Computed values

Crystal & Case & Method & Remark & ¹⁷O quadrupolar coupling constant C_Q [MHz] \\
\hline
a-InGaZnO4 (cooling rate 270 K/ps) & O atom (bonded to 2 In, 1 Ga and 1 Zn; to 2 In and 1 Ga without the defect; 3.86 Å from the defect) at an O vacancy holding two H (charge +2; as one H on metal and a hydroxyl; the missing O was bonded to 3 Zn; nearest metals Zn at 1.8 Å, Zn at 2.2 Å, Zn at 2.5 Å, Zn at 3.2 Å and In at 3.7 Å) & LAK on r²SCAN geometries & such values missed their lab check; a learned potential made the glass & -1.74 \\